{"compound": "W2Se3Te", "space_group": "P3m1", "system": "pressurized to 2 GPa", "method": "rev-vdW-DF2", "electron effective mass [m_0]": 0.45}